First-principles data

* α-cristobalite SiO2(101) with 4.9 single silanols per nm², band of the umbrella of CH3 bonded to N (2 modes per cell) at the reacting site after the step O-HfCl3* + Me2NNH2 → O-HfCl2(NHNMe2)* + HCl (earlier: HfCl4 binds at O-H and loses Cl as HCl), 1.6 nm² cell: DFT-PBEsol (remark: such values missed their lab check in r2SCAN+rVV10; the product may have lower forms) intensity-weighted mean harmonic frequency 1365 cm^-1